Computed values

monoclinic Cs3UF6 in #12; r2SCAN+U; formation energy from the elements: -3.33 eV atom⁻¹
orthorhombic LaCuSnS3 in #62; r²SCAN; formation energy from the elements: -1.25 eV atom⁻¹
rhombohedral PbFe(BO3)2 in #148; r2SCAN+U; formation energy from the elements: -2.04 eV atom⁻¹
monoclinic La2RuAl in #8; r²SCAN; formation energy from the elements: -0.37 eV atom⁻¹
Ra3MnO5 in I4/mcm; r2SCAN+U; formation energy from the elements: -2.51 eV atom⁻¹
orthorhombic MgScInTe3 in #63; r2SCAN+rVV10; formation energy from the elements: -0.94 eV atom⁻¹
monoclinic Zn6Ga2Al in #12; r²SCAN; formation energy from the elements: 0.07 eV atom⁻¹
rhombohedral Ba2MgB6O12 in #148; r²SCAN; formation energy from the elements: -2.87 eV atom⁻¹